Si2N2O on Si(001), N atom (bonded to 3 Si at 1.68 to 1.72 Å; 3.7 Å into the amorphous Si2N2O from the interface) in a stack by PBEsol ΔSCF on HSE06 geometries (remark: atoms' shifts narrowly missed their lab check; one small model of the interface) -> N 1s core-level shift with respect to the mean binding energy in the a-Si2N2O interior -0.55 eV, initial-state N 1s CLS (vs. a-Si2N2O interior average) -0.59 eV, ΔBE(N 1s) from final-state screening (vs. a-Si2N2O interior average) 0.04 eV
amorphous In-Ga-Zn oxide (In:Ga:Zn = 1:4:1), Ga atom (with a share of the trapped electrons; neighbours O at 1.89, 1.97 and 1.99 Å; nearest metal Zn at 2.37 Å; 2.51 Å from the defect) at interstitial H (charge -1; as a hydroxyl; nearest metals Ga at 2.4 Å, Ga at 2.4 Å, Ga at 2.4 Å, Ga at 2.5 Å and Ga at 2.8 Å) by DFT (r2SCAN) (remark: not checked against measurements; a learned potential made the glass; it may ionize in a larger cell; metals trap two of the electrons, and in HSE06 such forms are almost never as stable as charge +1; without the cell's charged background, about 0.2 eV higher per unit of positive charge; with the core hole its sign may differ) -> initial-state contribution to the Ga 1s binding energy shift from the average over Ga atoms in the defect-free film -0.31 eV, ΔE_B(Ga 1s, initial state) with respect to the same site in the defect-free cell -0.55 eV
amorphous phase of In-Ga-Zn-O with 1:3:2 cation stoichiometry, Ga atom (bonded to 4 O at 1.83 to 1.93 Å), defect-free, quenched sample 2 by HSE06 on r²SCAN geometries (remark: such values missed their lab check; a learned potential made the glass) -> nuclear quadrupole coupling constant C_Q of ⁷¹Ga 17.9 MHz
the aqueous cleavage of the W-O bond of WO2(OH)-OWO2OH (a cluster model of WO3) by HCl, 3 further explicit waters, etchant at 1 mol/L, its parts already together, a path on which the metal first binds the new group by r²SCAN-D4/SMD//B3LYP-D4 (remark: this method missed its lab check; rough, as its top isn't a saddle; the metal has fewer neighbors than in many solids, so may react far more easily than its film; the metal may hold too few waters; ωB97M-V's barriers on metals are below measured ones; forms with a further bridge, which can be much lower, were left out) -> free energy of activation ΔG_act (25 °C, max. rise from reactants or any prior minimum) 39.8 kJ mol⁻¹, common logarithm of the transition-state theory (TST) rate per bond per second with 1 molar pre-associated etchant at 25 °C 5.8
C1 Si1 [P63mc], Ge_C at a triple Shockley stacking fault (3SSF) of type (5,3) on (0001), 4H polytype, Zhdanov numbers counted towards the Si face, charge 0, relative to its cubic site in the bulk by PBEsol on rescaled r²SCAN geometries (VASP) (remark: not checked against measurements) -> segregation energy in a cubic-stacked layer 0.9 Å from the fault centre towards the cation face 0.007 eV, site energy E_site in cubic (ABC) stacking at a distance of 1.6 Å from the central plane of the fault in the anion-face direction 0.034 eV, site energy at 3.5 Å from the fault center toward the cation face (hexagonal stacking) -0.002 eV
Mg1 O1 [Fm-3m], Mg PKA, bonded to 6 O, 184-atom cell at 0 K, kicked about 3° off [100], 3° from pointing at a bonded neighbour, on a line that passes 0.1 Å from the O atom 2.1 Å ahead, one trajectory after a recoil of 117 eV by PBEsol on r²SCAN geometries (remark: not checked against measurements) -> highest potential energy of any trajectory frame, referenced to the ideal crystal 66.52 eV
amorphous Si3N4 with 4.3 NH2 and 4.3 NH per nm², MoO2Cl2 adsorbed on a full inhibitor layer of dichlorodimethylsilane (bound by SiMe2Cl2 + H* → SiC2H6Cl* + HCl; 2.6 per nm²), 1.16 nm² cell, gas at 10 Pa by transition-state theory on rev-vdW-DF2//r²SCAN+rVV10 (remark: not checked against measurements; one patch of a glass that a learned potential made; the slab has a lower form; with estimated vibrations) -> base-10 logarithm of the equilibrium fractional coverage of the intact adsorbate at 400 °C, without reactions -10.6
single N-for-O substitution in an amorphous oxide with cation composition In:Ga:Zn = 3:1:2, at an O site originally bonded to Zn at 1.93 Å, In at 2.17 Å, Zn at 2.22 Å, In at 2.26 Å by HISS (remark: a learned potential made the glass; not checked against measurements, and a related check on crystals missed; a single hole may be bound too weakly; one site in one model) -> (1+/0) donor level below the conduction band 0.96 eV, (0/1-) acceptor level below the conduction band 0.66 eV, (1+/0) donor level above the valence band 1.91 eV, (0/1-) acceptor level above the valence band 2.21 eV
amorphous SiCN:H with a hydrogen content of 39 at.% (simulation cell Si36N22C28H54), reaction Si-C + HF → Si-F + H-C of one molecule with one Si-C bond, at one 1.89 Å bond picked as typical, with the attacked Si bonded to 3 N and 1 C, and the leaving C to 2 H and 2 Si at angles of 107°, 110° and 115° to the bond by r²SCAN+rVV10 (remark: the glass is a bond-switching model) -> zero-point energy correction to the pre-reaction complex energy (relative to the free gas and the empty glass) 0.08 eV, zero-point energy (ZPE) contribution to the transition state energy, referenced to the isolated molecule and the empty glass -0.02 eV, zero-point vibrational energy correction to the reaction energy (isolated molecule and bare glass as reactants) 0.16 eV
non-polar Pbcn phase of Hf0.5Zr0.5O2 with 6.25% of the cations replaced by Ti, clamped to the polar phase's (111) plane at +3% biaxial strain, in its own lowest orientation, one quasi-random Hf15Zr15Ti2O64 cell by r²SCAN+rVV10 (remark: not checked against measurements) -> relative energy (polar Pca2_1 film = 0) 27.6 meV per formula unit
amorphous InGaZnO4 of low density (5.53 g/cm³), In atom (bonded to 5 O at 2.07 to 2.20 Å), defect-free, quenched sample 8 by r²SCAN with semicore states (remark: such values missed their lab check, which had only other elements; a learned potential made the glass) -> ¹¹⁵In quadrupolar coupling constant C_Q 59 MHz
monoclinic ZrO2 [P21/c], N on O's site, threefold O site, charge -1, no free-carrier scattering, 1e20 defects/cm³, averaged over directions by PBEsol (partly with r²SCAN force constants) + T-matrix and Boltzmann transport (remark: the same calculation in r2SCAN missed its lab check on dopants that give free carriers; the defect's scattering is probably a little low; the host's anharmonic force constants fit less well than usual) -> κ_lat(200 K) 17.0 W/(m·K), κ_lat(400 K) 7.78 W/(m·K), κ_lat(600 K) 5.32 W/(m·K)
ZrSi2 [Cmcm], Ti on Si's site, the 4c Si site whose nearest neighbor is Si at 2.60 Å by RPBE (remark: not checked against measurements; it's magnetic in only some functionals) -> defect formation energy relative to the lowest-energy Ti site at the Zr-rich limit where a native defect becomes spontaneous 0.75 eV, defect formation energy relative to the lowest-energy Ti site at the Si-rich limit where a native defect becomes spontaneous 4.78 eV, defect formation energy relative to the lowest-energy Ti site, with chemical potentials halfway between their extremes 2.57 eV
one added water molecule (whole or as two hydroxyls) in amorphous In-Zn oxide (In:Zn = 1:2), at a site beside a void where it rests at charge 0 as two hydroxyls, with O bonded to Zn at 1.95 Å, In at 2.19 Å, Zn at 2.29 Å, and O bonded to Zn at 1.96 Å, Zn at 1.98 Å, Zn at 2.46 Å, Fermi level at the conduction band minimum, against water vapour by hybrid DFT (HSE06) (remark: a learned potential made the glass; not checked against measurements, and a related check on crystals missed; without dispersion; one site in one model) -> formation energy of the defect in the 0 charge state -0.75 eV
alpha-cristobalite SiO2 (101) surface carrying 4.9 × 10¹⁴ single silanols/cm², band of the symmetric C-H stretch of CH3 bonded to C (6 modes per cell) at the reacting site after the step O-H* + Mo(NtBu)2(NMe2)2 → O-Mo(NtBu)2(NMe2)* + HNMe2, 1.6 nm² cell by DFT (PBEsol) (remark: not checked against measurements; the product may have lower forms) -> infrared intensity I_⊥ (per cell, field perpendicular to the surface plane) 25 km/mol
clean Si(001)-2×1, gain peak (mostly the symmetric B-H stretch of BH2 bonded to two Ge) in the infrared difference spectrum (after less before, reacting groups only, field normal to the surface, 20 cm-1 line width) of the step BH3(g) → BH2* + H* (at the two atoms of one dimer (bare Ge and bare Ge)), 2.4 nm² cell by r²SCAN+rVV10 (remark: not checked against measurements; this method's intensities are noisy on Si and Ge, and weak ones by twofold or more; the product may have lower forms) -> per-cell gain in infrared absorption intensity, given as that of one equally tall line 19 km/mol
Ru in place of one N atom in the top plane of the TiN(100) surface, Ru relaxes off the site by BEEF-vdW on rescaled rev-vdW-DF2 geometries (remark: the same calculation in rev-vdW-DF2 missed its lab check on pure metals) -> substitution energy (Ru taken from solid Ru, N returned to gaseous NH3 minus 3/2 H2) 3.00 eV, E_seg (vs. equivalent site 4.3 Å deep, negative when this site is preferred) -4.15 eV
C [Fd-3m], S_C, neutral by hybrid DFT (HSE06) (remark: from a small supercell, whose images affect the defect strongly; the force constants are rough) -> S self-force constant along the softest principal axis 27.9 eV/Å², on-site force constant of S along the intermediate principal axis 57.5 eV/Å², on-site spring constant k_max of sulfur in the direction of greatest stiffness 57.5 eV/Å²
α-Al2O3 [R-3c], C_i, net spin 0 μB at charge 0 and 1 μB at charge -1 by r²SCAN + one-dimensional multiphonon theory with HSE06 coupling (remark: a lower electronic state was found; depends on where the coupling is taken; such values missed their lab check badly, and real capture can be far faster) -> electron trapping cross-section at 300 K, direct multiphonon mechanism, trap charge 0 before capture 3.4e-18 cm²
the gas-phase dissociative electron attachment e⁻ + RhMe → Rh⁻ + CH3 by CCSD(T)//ωB97X-D3(BJ) (remark: not checked against measurements; a ground state's spin is unsure; an atom's spin-orbit lowering may be too small) -> thermochemical threshold E_th(0 K) 1.23 eV
elementary step SiF2* → SiF* + F* on the Si termination of C54-TiSi2(111) at 17.6 nm⁻² Si precoverage, 1.36 nm² cell by harmonic transition-state theory on RPBE//rev-vdW-DF2 (remark: the layer has a lower arrangement that the search missed; the barrier may be far too high, as the path may not begin at the reactant's lowest pose; the surface itself rearranges; the layer rearranges into a lower form than its reference; the search may have missed a lower arrangement of the layer) -> log₁₀ of the surface reaction probability per collision from the gas phase at 300 °C -1.2
(3-dimethylaminopropyl)dimethylindium adsorbed on bare wurtzite ZnO(10-10), coverage 0.75 per nm², intact by RPBE-D3//r²SCAN+rVV10 (remark: not checked against measurements; partly dissociated, with a bond stretched by over 18%) -> E_ad (negative values indicate attraction to the surface) -2.38 eV
gas-phase reaction GeH3(iBu) → GeH2 + isobutane by ωB97M-V//PBE0-D3(BJ) (remark: this method missed its lab check) -> single-step barrier height in enthalpy at 298 K 248.3 kJ mol⁻¹, one-step Gibbs energy of the transition state relative to the reactants at 298 K and 1 bar 248 kJ mol⁻¹, one-step Gibbs energy of the transition state relative to the reactants at 500 K and 1 bar 248 kJ mol⁻¹, one-step Gibbs energy of the transition state relative to the reactants at 700 K and 1 bar 247 kJ mol⁻¹
rock-salt LaTe, r2SCAN structure by HSE06 + Boltzmann transport with a constant mean free path (remark: the same calculation in r2SCAN missed its lab check; without dispersion, so weakly bound layers or chains may lie too far apart) -> single-band carrier concentration at 295 K from the absolute value of the mean R_H 1.83 ×10²² cm⁻³, μ_H/λ at 295 K (mean free path λ in nm) 2.46 cm²/(V s)
a-SiOC with 9% C and no H, with a single La interstitial, charge +1, Fermi level at mid-gap, mean over cells' lowest sites by r²SCAN+rVV10 on r²SCAN geometries (remark: not checked against measurements; the glass is a bond-switching model) -> dissolution energy relative to bulk La -2.26 eV, insertion energy relative to an isolated La atom -6.48 eV
Ru(0001), with a quarter layer of O in hcp hollows (2×2) versus amorphous SiO2 with 4.1 OH per nm², initial uptake of tetrakis(ethylmethylamido)hafnium with no inhibitor, precursor at 10 Pa by transition-state theory on rev-vdW-DF2//r²SCAN+rVV10 (no better than guessing on published processes) (remark: this method missed its lab check on sticking probabilities; first steps on ideal surfaces, not a film's selectivity; one patch of a glass that a learned potential made; the slab has a lower form; this approach missed its lab check on selectivity; uptake on O-covered Ru may be too high; uptake on SiO2 may be too high) -> log10 of the uptake rate on O-covered Ru over that on SiO2 (150 °C) 0.0, log10 of the uptake rate on O-covered Ru over that on SiO2 (250 °C) 0.0, log10 of the uptake rate on O-covered Ru over that on SiO2 (350 °C) 0.0
pristine NiSi(010) in the Pnma setting with b as the smallest lattice parameter, surface Ni atom (bonded to 4 Si, and to Cl of the adsorbate; 0.2 Å above the adsorbate-free surface's top heavy atom) beside reacted SiHCl3 (split into Cl2HSi (on Ni and Si) and Cl (on Si)), coverage 0.89 per nm² by PBEsol ΔSCF on r²SCAN+rVV10 geometries (remark: its lab check passed, but had no case like this; the thin slab distorts; the surface is metastable, as it has a lower form; other products may be lower) -> binding energy offset of the nickel 2p3/2 photoemission peak from the substrate's own peak -0.88 eV
reactant complex of the gas-phase reaction Al(CH3CH(CH3)O)(CH3)2 + HOSiH2OSiH2OH → Al(OSiH2OSiH2OH)(CH3)2 + CH3CH(CH3)OH, singlet; path: proton relay through the neighboring OH; second reactant: a molecular model of a pair of neighbouring silanols; surface modeled: silica by ωB97X-D3(BJ) -> r_Al–O (bond formed during the reaction) 1.98 angstrom, Al–O Mayer BO (bond made in the reaction) 0.48, hydrogen–oxygen distance of the shorter bond formed during the reaction 1.69 angstrom, MBO of the shorter H–O bond formed by the reaction 0.09, H–O distance for the longer bond formed in the reaction 3.68 angstrom, Mayer bond order (MBO) of the longer H–O bond made in the reaction 0.00
H segregated at the Σ7 (21-30)[0001] symmetric tilt grain boundary in hcp Ru, one solute atom per 0.61 nm² by DFT (PBEsol) (remark: only its sign in r2SCAN was checked against measurements; the host has moments that may be an artifact) -> Δ(2γ_int) per solute atom in the Rice-Wang model, solute at its most stable site on either fracture surface (negative = embrittling) -0.53 eV
BaTiO3 perovskite, (001) film at +3% biaxial strain, space group Amm2, pseudocubic axes a ≤ b by DFT (LDA) (remark: not checked against measurements) -> unit-cell edge length a 4.066 angstrom, b-axis length 4.066 angstrom, unit-cell edge length c 3.856 angstrom, unit-cell volume per formula unit (V/Z) 63.77 Å³, average bond angle at the anions bridging octahedra 170.7 deg
a-HfO2 (6.7 OH/nm²), (cyclopentadienyl)tris(dimethylamido)hafnium adsorbed on a full inhibitor layer of 3-hexyne (bound by hexyne + H* → C6H11*; 2.5 per nm²), less one molecule per cell,, 1.19 nm² cell by HSE06-D3(BJ)//r²SCAN+rVV10 (remark: not checked against measurements; one patch of a glass that a learned potential made) -> molecular adsorption energy, E(surface + molecule) − E(surface) − E(molecule) -1.23 eV
the reaction CH3CHOH* → CH3CHO* + H* on Rh(111) by r²SCAN+rVV10//rev-vdW-DF2 (remark: the same calculation in rev-vdW-DF2 missed its lab check; the slab's lower magnetic state isn't used) -> energy barrier for the surface reaction from the adsorbed initial state 0.77 eV